DFT results

Task: estimate the TASK result for a V_O–H pair near the monoclinic HfO₂(001)/amorphous SiO₂ heterointerface (interface 1, 5.9 Å deep in the monoclinic HfO₂) (remark: one site in one model; a metastable level in HSE06; includes a wider rearrangement of the stack; its depth differs with its charge; the same calculation in HSE06 missed its lab check).
Answer: transition level above valence band of monoclinic HfO2 (0/-1) 4.70 eV